DFT results

- In<sub>4</sub>AsP<sub>3</sub> (space group P-43m), substitutional iodine on the phosphorus site, alloy with ordered site occupancies: r2SCAN+rVV10 Bader charge of the I atom in charge state +2 -0.47 e